Simulation summary

crystal & space group & case & functional & result \\
\hline
Mo3Al & Pm-3m & on the lattice of Mo3Ni & DFT-LDA & DOS within ~0.2 eV of E$_{F}$ 0.750 states/eV per atom; mean Fermi velocity ⟨v$_{F}$⟩ 4.667 10⁵ m/s \\
CrB-type CaSi & Cmcm & - & WC & DOS within ~0.2 eV of E$_{F}$ 0.459 states/eV per atom; Drude ħω_p (rms average over x, y and z) 3.051 eV; direction-averaged ρλ 24.09 10⁻¹⁶ Ω m² \\